Relaxed structures from a DFT study of the reaction WCl5 → WCl4* + Cl* (dissociative adsorption) on bare Nb(110)

They can include metastable forms and reference structures, such as a clean host or a free molecule. Learned potentials proposed many of the starting structures, and made any amorphous part.

A slab (Cl5Nb64W), relaxed in r2SCAN+rVV10 with the first 32 atoms held:
70
Lattice="11.4108 0 0 -3.8036 10.7582 0 0 0 27.5" pbc="T T F"
Nb 0.951 1.345 6
Nb 3.804 1.345 6
Nb 6.656 1.345 6
Nb 9.509 1.345 6
Nb 0 4.034 6
Nb 2.853 4.034 6
Nb 5.705 4.034 6
Nb 8.558 4.034 6
Nb -0.951 6.724 6
Nb 1.902 6.724 6
Nb 4.755 6.724 6
Nb 7.607 6.724 6
Nb -1.902 9.413 6
Nb 0.951 9.413 6
Nb 3.804 9.413 6
Nb 6.656 9.413 6
Nb 0 0 8.329
Nb 2.853 0 8.329
Nb 5.705 0 8.329
Nb 8.558 0 8.329
Nb -0.951 2.69 8.329
Nb 1.902 2.69 8.329
Nb 4.755 2.69 8.329
Nb 7.607 2.69 8.329
Nb -1.902 5.379 8.329
Nb 0.951 5.379 8.329
Nb 3.804 5.379 8.329
Nb 6.656 5.379 8.329
Nb -2.853 8.069 8.329
Nb 0 8.069 8.329
Nb 2.853 8.069 8.329
Nb 5.705 8.069 8.329
Nb 8.566 4.047 10.629
Nb -0.961 6.712 10.628
Nb 4.765 6.735 10.627
Nb 7.607 6.723 10.601
Nb 6.649 9.401 10.626
Nb 3.802 1.345 10.674
Nb 6.682 1.338 10.673
Nb 9.508 1.345 10.668
Nb 0.923 1.351 10.671
Nb -0.002 4.035 10.681
Nb 5.704 4.033 10.658
Nb 2.838 4.058 10.672
Nb 1.902 6.724 10.668
Nb -1.901 9.415 10.658
Nb 0.966 9.391 10.673
Nb 3.805 9.412 10.681
Nb 7.683 2.709 12.93
Nb 4.814 2.775 12.913
Nb 10.363 2.751 12.925
Nb 6.688 5.422 12.86
Nb 9.479 5.4 12.907
Nb 0.86 5.451 12.925
Nb 3.799 5.457 12.931
Nb 0.005 7.99 12.93
Nb 2.945 7.997 12.925
Nb 5.737 8.046 12.905
Nb 8.524 8.026 12.86
Nb -1.011 10.674 12.913
Nb 4.853 10.696 12.925
Nb 7.532 10.736 12.932
Nb 1.894 2.696 13.031
Nb 1.911 10.752 13.031
Cl 1.289 0.992 14.927
W 3.804 1.345 14.856
Cl 6.318 1.697 14.928
Cl 3.298 3.832 14.928
Cl 0.506 9.614 14.927
Cl 3.805 1.351 17.226

A slab (Cl5Nb64W), relaxed in r2SCAN+rVV10 with the first 32 atoms held:
70
Lattice="11.4108 0 0 -3.8036 10.7582 0 0 0 27.5" pbc="T T F"
Nb 0.951 1.345 6
Nb 3.804 1.345 6
Nb 6.656 1.345 6
Nb 9.509 1.345 6
Nb 0 4.034 6
Nb 2.853 4.034 6
Nb 5.705 4.034 6
Nb 8.558 4.034 6
Nb -0.951 6.724 6
Nb 1.902 6.724 6
Nb 4.754 6.724 6
Nb 7.607 6.724 6
Nb -1.902 9.413 6
Nb 0.951 9.413 6
Nb 3.804 9.413 6
Nb 6.656 9.413 6
Nb 0 0 8.329
Nb 2.853 0 8.329
Nb 5.705 0 8.329
Nb 8.558 0 8.329
Nb -0.951 2.69 8.329
Nb 1.902 2.69 8.329
Nb 4.754 2.69 8.329
Nb 7.607 2.69 8.329
Nb -1.902 5.379 8.329
Nb 0.951 5.379 8.329
Nb 3.804 5.379 8.329
Nb 6.656 5.379 8.329
Nb -2.853 8.069 8.329
Nb 0 8.069 8.329
Nb 2.853 8.069 8.329
Nb 5.705 8.069 8.329
Nb 0.007 4.048 10.627
Nb -0.951 6.724 10.6
Nb 1.892 6.714 10.627
Nb 7.617 6.735 10.628
Nb -1.909 9.401 10.628
Nb 0.951 1.345 10.668
Nb 6.656 1.345 10.674
Nb 9.536 1.339 10.671
Nb 3.777 1.351 10.671
Nb 2.85 4.037 10.682
Nb 8.557 4.033 10.656
Nb 5.69 4.058 10.671
Nb 4.754 6.724 10.667
Nb 0.952 9.415 10.656
Nb 3.818 9.39 10.671
Nb 6.658 9.412 10.682
Nb -0.878 2.711 12.93
Nb 1.801 2.752 12.924
Nb 7.665 2.773 12.915
Nb -1.871 5.423 12.86
Nb 0.917 5.404 12.909
Nb 3.711 5.455 12.924
Nb 6.651 5.456 12.93
Nb -2.819 8.046 12.91
Nb -0.032 8.026 12.86
Nb 2.857 7.993 12.93
Nb 5.797 7.995 12.924
Nb -3.703 10.697 12.924
Nb -1.024 10.737 12.931
Nb 1.843 10.676 12.915
Nb 4.747 2.695 13.03
Nb 4.761 10.753 13.029
Cl 4.141 0.995 14.927
W 6.656 1.345 14.859
Cl 9.17 1.695 14.926
Cl 6.148 3.834 14.927
Cl 3.36 9.616 14.927
Cl 6.653 1.346 17.228

A slab (Cl5Nb64W), relaxed in r2SCAN+rVV10 with the first 32 atoms held:
70
Lattice="11.4108 0 0 -3.8036 10.7582 0 0 0 27.5" pbc="T T F"
Nb 0.951 1.345 6
Nb 3.804 1.345 6
Nb 6.656 1.345 6
Nb 9.509 1.345 6
Nb 0 4.034 6
Nb 2.853 4.034 6
Nb 5.705 4.034 6
Nb 8.558 4.034 6
Nb -0.951 6.724 6
Nb 1.902 6.724 6
Nb 4.755 6.724 6
Nb 7.607 6.724 6
Nb -1.902 9.413 6
Nb 0.951 9.413 6
Nb 3.804 9.413 6
Nb 6.656 9.413 6
Nb 0 0 8.329
Nb 2.853 0 8.329
Nb 5.705 0 8.329
Nb 8.558 0 8.329
Nb -0.951 2.69 8.329
Nb 1.902 2.69 8.329
Nb 4.755 2.69 8.329
Nb 7.607 2.69 8.329
Nb -1.902 5.379 8.329
Nb 0.951 5.379 8.329
Nb 3.804 5.379 8.329
Nb 6.656 5.379 8.329
Nb -2.853 8.069 8.329
Nb 0 8.069 8.329
Nb 2.853 8.069 8.329
Nb 5.705 8.069 8.329
Nb 0.97 1.334 10.641
Nb 6.665 1.349 10.618
Nb -0.982 6.75 10.592
Nb 1.885 6.728 10.62
Nb 7.607 6.72 10.619
Nb -1.914 9.403 10.604
Nb 0.922 9.42 10.635
Nb 3.77 1.341 10.667
Nb 9.566 1.336 10.656
Nb -0.004 4.043 10.673
Nb 5.713 4.022 10.717
Nb 8.574 4.04 10.68
Nb 4.759 6.709 10.656
Nb 3.833 9.415 10.685
Nb 6.661 9.401 10.654
Nb 2.851 4.035 10.755
Nb 1.886 10.68 12.829
Nb -0.821 2.573 12.925
Nb 0.845 5.538 12.88
Nb 6.623 5.465 12.935
Nb 2.863 7.983 12.892
Nb 5.763 7.985 12.913
Nb -0.101 8.084 12.886
Nb 8.548 8.057 12.907
Nb -3.705 10.688 12.888
Nb 8.674 0.001 13.011
Nb 7.721 2.695 13.002
Nb -1.932 5.49 12.966
Nb 3.731 5.46 13.015
Nb -0.977 10.693 12.971
Nb 4.791 2.576 13.059
Nb 1.81 2.709 13.056
W 6.61 1.322 14.726
Cl 9.466 3.831 14.837
Cl 3.164 1.516 14.919
Cl 2.132 4.582 14.85
Cl 3.404 9.685 14.884
Cl 6.098 3.775 14.98

A slab (Cl5Nb64W), relaxed in r2SCAN+rVV10 with the first 32 atoms held:
70
Lattice="11.4108 0 0 -3.8036 10.7582 0 0 0 27.5" pbc="T T F"
Nb 0.951 1.345 6
Nb 3.804 1.345 6
Nb 6.656 1.345 6
Nb 9.509 1.345 6
Nb 0 4.034 6
Nb 2.853 4.034 6
Nb 5.705 4.034 6
Nb 8.558 4.034 6
Nb -0.951 6.724 6
Nb 1.902 6.724 6
Nb 4.755 6.724 6
Nb 7.607 6.724 6
Nb -1.902 9.413 6
Nb 0.951 9.413 6
Nb 3.804 9.413 6
Nb 6.656 9.413 6
Nb 0 0 8.329
Nb 2.853 0 8.329
Nb 5.705 0 8.329
Nb 8.558 0 8.329
Nb -0.951 2.69 8.329
Nb 1.902 2.69 8.329
Nb 4.755 2.69 8.329
Nb 7.607 2.69 8.329
Nb -1.902 5.379 8.329
Nb 0.951 5.379 8.329
Nb 3.804 5.379 8.329
Nb 6.656 5.379 8.329
Nb -2.853 8.069 8.329
Nb 0 8.069 8.329
Nb 2.853 8.069 8.329
Nb 5.705 8.069 8.329
Nb 3.807 1.348 10.568
Nb 8.529 4.047 10.633
Nb -0.972 6.738 10.618
Nb 4.777 6.701 10.633
Nb 7.618 6.738 10.576
Nb -1.929 9.375 10.603
Nb 6.676 9.398 10.618
Nb 6.674 1.337 10.73
Nb 9.512 1.348 10.67
Nb 0.933 1.373 10.697
Nb 2.839 4.048 10.73
Nb 5.714 4.046 10.668
Nb -0.03 4.065 10.674
Nb 1.903 6.728 10.669
Nb 0.983 9.406 10.699
Nb 3.843 9.394 10.676
Nb -1.017 10.668 12.699
Nb 4.731 2.66 12.907
Nb 10.33 2.81 12.91
Nb 0.795 5.494 12.909
Nb 6.718 5.465 12.944
Nb 9.416 5.453 12.877
Nb 3.012 7.982 12.909
Nb 5.809 8.004 12.878
Nb 8.542 8.043 12.936
Nb 4.919 10.648 12.909
Nb 7.679 2.711 13.034
Nb 3.799 5.454 13.034
Nb -0.005 8.025 12.99
Nb 7.567 10.74 12.99
Nb 1.884 2.704 13.135
Nb 1.919 10.748 13.138
W 3.69 1.171 14.556
Cl 5.747 4.081 14.787
Cl 7.495 0.923 14.879
Cl 0.113 1.699 14.882
Cl 2.179 4.683 14.88
Cl 1.565 8.741 14.88

A slab (Cl5Nb64W), relaxed in r2SCAN+rVV10 with the first 32 atoms held:
70
Lattice="11.4108 0 0 -3.8036 10.7582 0 0 0 27.5" pbc="T T F"
Nb 0.951 1.345 6
Nb 3.804 1.345 6
Nb 6.656 1.345 6
Nb 9.509 1.345 6
Nb 0 4.034 6
Nb 2.853 4.034 6
Nb 5.705 4.034 6
Nb 8.558 4.034 6
Nb -0.951 6.724 6
Nb 1.902 6.724 6
Nb 4.755 6.724 6
Nb 7.607 6.724 6
Nb -1.902 9.413 6
Nb 0.951 9.413 6
Nb 3.804 9.413 6
Nb 6.656 9.413 6
Nb 0 0 8.329
Nb 2.853 0 8.329
Nb 5.705 0 8.329
Nb 8.558 0 8.329
Nb -0.951 2.69 8.329
Nb 1.902 2.69 8.329
Nb 4.755 2.69 8.329
Nb 7.607 2.69 8.329
Nb -1.902 5.379 8.329
Nb 0.951 5.379 8.329
Nb 3.804 5.379 8.329
Nb 6.656 5.379 8.329
Nb -2.853 8.069 8.329
Nb 0 8.069 8.329
Nb 2.853 8.069 8.329
Nb 5.705 8.069 8.329
Nb 0.94 1.341 10.647
Nb 9.514 1.334 10.634
Nb -0.015 3.985 10.618
Nb 4.789 6.727 10.645
Nb 7.592 6.732 10.645
Nb -0.987 6.757 10.642
Nb 1.943 6.761 10.589
Nb -1.928 9.44 10.639
Nb 6.658 9.422 10.616
Nb 3.824 1.344 10.731
Nb 6.674 1.341 10.66
Nb 2.868 3.994 10.666
Nb 5.721 4.037 10.691
Nb 8.559 4.042 10.657
Nb 0.929 9.437 10.729
Nb 3.827 9.397 10.694
Nb 0.897 5.347 12.69
Nb 11.357 0.045 12.904
Nb 7.677 2.66 12.871
Nb 6.76 5.338 12.927
Nb 9.408 5.459 12.934
Nb -0.139 8.129 12.947
Nb 5.727 8.081 12.945
Nb 8.502 8.144 12.893
Nb 4.826 10.751 12.894
Nb 2.764 0.037 12.987
Nb 5.816 0.021 12.952
Nb 1.86 2.635 12.976
Nb -0.911 2.702 13.015
Nb 4.87 2.665 13.045
Nb 3.87 5.32 12.984
Nb 2.84 7.982 12.989
W 1.989 6.037 14.779
Cl 4.306 0.818 14.862
Cl -0.367 4.683 14.916
Cl 4.391 6.981 14.954
Cl 3.074 3.815 15.062
Cl 1.233 8.315 15.137

A slab (Cl5Nb64W), relaxed in r2SCAN+rVV10 with the first 32 atoms held:
70
Lattice="11.4108 0 0 -3.8036 10.7582 0 0 0 27.5" pbc="T T F"
Nb 0.951 1.345 6
Nb 3.804 1.345 6
Nb 6.656 1.345 6
Nb 9.509 1.345 6
Nb 0 4.034 6
Nb 2.853 4.034 6
Nb 5.705 4.034 6
Nb 8.558 4.034 6
Nb -0.951 6.724 6
Nb 1.902 6.724 6
Nb 4.754 6.724 6
Nb 7.607 6.724 6
Nb -1.902 9.413 6
Nb 0.951 9.413 6
Nb 3.804 9.413 6
Nb 6.656 9.413 6
Nb 0 0 8.329
Nb 2.853 0 8.329
Nb 5.705 0 8.329
Nb 8.558 0 8.329
Nb -0.951 2.69 8.329
Nb 1.902 2.69 8.329
Nb 4.754 2.69 8.329
Nb 7.607 2.69 8.329
Nb -1.902 5.379 8.329
Nb 0.951 5.379 8.329
Nb 3.804 5.379 8.329
Nb 6.656 5.379 8.329
Nb -2.853 8.069 8.329
Nb 0 8.069 8.329
Nb 2.853 8.069 8.329
Nb 5.705 8.069 8.329
Nb 0.97 1.334 10.642
Nb 6.664 1.35 10.618
Nb -0.982 6.75 10.592
Nb 1.886 6.729 10.621
Nb 7.607 6.72 10.618
Nb -1.914 9.404 10.603
Nb 0.922 9.421 10.635
Nb 3.769 1.341 10.665
Nb 9.565 1.336 10.657
Nb -0.004 4.044 10.673
Nb 5.713 4.023 10.716
Nb 8.573 4.041 10.679
Nb 4.759 6.709 10.656
Nb 3.833 9.415 10.686
Nb 6.661 9.401 10.653
Nb 2.852 4.035 10.755
Nb 1.886 10.683 12.829
Nb -0.822 2.574 12.927
Nb 0.844 5.538 12.879
Nb 6.623 5.467 12.936
Nb 2.864 7.984 12.892
Nb 5.764 7.986 12.914
Nb -0.101 8.085 12.886
Nb 8.549 8.057 12.906
Nb -3.706 10.689 12.888
Nb 8.675 0.001 13.012
Nb 7.721 2.696 13.002
Nb -1.933 5.49 12.965
Nb 3.731 5.461 13.016
Nb -0.976 10.694 12.97
Nb 4.791 2.577 13.059
Nb 1.809 2.71 13.056
W 6.606 1.328 14.727
Cl 9.464 3.832 14.838
Cl 2.132 4.583 14.85
Cl 3.163 1.517 14.919
Cl 3.401 9.691 14.885
Cl 6.095 3.781 14.98
